(0 0 1)-oriented orthorhombic HfO2 surface (Pbca), 15.2 Å thick film | optB88-vdW | E_vac − E_CBM: 3.84 eV; vs measured: HfO2 (phase not stated): electron affinity 2.5 eV
(1 0 0)-oriented tetragonal Pt3W surface (I4/mmm), 7.8 Å thick film | GGA-PBE | work function φ: 5.37 eV
CdCl2, indium incorporated on the cadmium sublattice (In_Cd) in a sheet, doped with 14.3% indium | GGA-PBEsol (remark: doubtful) | net spin magnetic moment per cell: 1 Bohr magnetons | max. atomic spin moment ms: 0.385 Bohr magnetons
orthorhombic CHfSiTi (Pmc2_1), boron incorporated on the carbon sublattice (B_C), 1 out of 8 | PET-OMat-S (machine-learned potential) | substitutional energy: -1.29 eV
(10-10)-oriented rhombohedral CaMgO2 surface (R-3m), 3.7 Å thick film | rigid-ion Morse (force field) | surface energy: 1.51 J/m2
(11-20)-oriented rhombohedral Cd4HgS5 surface (R3m), 4.1 Å thick film | GGA-PBEsol | surface energy: 0.32 J/m2
Sc3In4GaBAl3N12 (P3) | GGA-PBEsol | atomic volume: 12.5 Å³ per atom
rhombohedral Cd3Hg2Te5 (R3m) | GGA-PBE | arithmetic mean of the Voigt and Reuss shear moduli: 12.69 GPa | E_VRH: 33.94 GPa | elastic stiffness c11: 55.27 GPa | elastic stiffness c12: 26.43 GPa | elastic stiffness c13: 22.65 GPa
(1 1 0)-oriented tetragonal NiW surface (P4/mmm), 7.5 Å thick film | r²SCAN | surface energy: 2.94 J/m2
trigonal MoNb3Ta2 (P-3m1) | PET-OMat-S (machine-learned potential) | atomic volume: 17.8 Å³ per atom
(0 0 1)-oriented monoclinic AgKO3Si surface (C2/c), 5.0 Å thick film | PBE0@PBE | theoretical direct band gap: 4.939 eV
(0001)-oriented hexagonal GaN3Sr3 surface (P6_3/m), 13.4 Å thick film | PET-OMat-S (machine-learned potential) | surface energy: 0.47 J/m2
(0 0 1)-oriented orthorhombic PtSi surface, 8.9 Å thick film | GGA-PBEsol | work function φ: 4.85 eV; vs measured: PtSi (Pnma): work function 4.97 eV
ZnBi (Pbca), (001) surface, 8.5 Å film | GGA-PBE | E_vac − E_CBM: 3.86 eV
PbSnS2 (Amm2) | HSE06@PBE (remark: doubtful) | theoretical direct band gap: 1.679 eV
Cs2ReCl6 (Fm-3m), Se substituting for Cl, 1 in 24 | MACE-MPA-0 (machine-learned potential) | substitutional energy: 1.74 eV